Compound  Symmetry  Method  Result
antiperovskite Co3CuN  -  PBEsol  elastic modulus C44 78.95 GPa; maximum atom-resolved spin moment 1.263 μ_B; νH 0.306; vL (polycrystal) 6.620 km s⁻¹; transverse wave speed cT in a polycrystalline solid 3.501 km s⁻¹; Debye temperature from elastic constants 541.4 K
Sc2MnCuSn4  Amm2, #38  SevenNet-l3i5 (machine-learned potential)  lowest q = 0 optical phonon frequency ν_opt (minus sign if imaginary) 24.81 cm⁻¹